{"compound": "cadmium monoantimonide", "space_group": "Pbca", "method": "PET-OMAD-S+D3(BJ) (machine-learned potential)", "E_form [eV/atom]": 0.04, "experiment": "formation enthalpy -14.39 kJ/mol"}
{"compound": "HfSnO4", "space_group": "Pmmm", "method": "DFT (LDA)", "remark": "doubtful: it includes the strain energy of another functional's geometry", "E_form [eV/atom]": -2.92}